diamond-cubic Ge (Fd-3m), N on a lattice site complexed with O in an interstitial position, charge-state-specific ground-state geometry by DFT-HSE06 (remark: a charge isn't stable at this strain) → E_f(ε) − E_f(0) for charge state q = +1 with E_F at the VBM, biaxial strain ε = +2% in the (001) plane, most favorable orientation 286 meV